Calculated properties

Task: estimate the rVV10 result for the Bi(C) defect in AgNCO (P2_1/m, no. 11) (1 in every 8 substituted) (remark: doubtful: the cell isn't fully relaxed).
Answer: energy of substitution 3.47 eV